Simulation summary

| compound | space group | theory | result |
|---|---|---|---|
| Mn2Ba2O5 | Imma | r²SCAN+U | nearest-neighbour bond length d(Mn–O) 1.86 angstrom; nearest-neighbour bond length d(Ba–O) 2.69 angstrom |
| Pt2Zr3Sc | Pmc21 | r²SCAN | nearest-neighbour bond length d(Zr–Pt) 2.68 angstrom; nearest-neighbour bond length d(Sc–Pt) 2.73 angstrom |
| InPu | P4/mmm | r²SCAN | minimum In–In interatomic distance 3.26 angstrom; minimum Pu–Pu interatomic distance 3.26 angstrom |
| RuNiW2 | P4/mmm | r²SCAN | nearest-neighbour bond length d(Ni–Ru) 2.70 angstrom; minimum W–W interatomic distance 2.70 angstrom |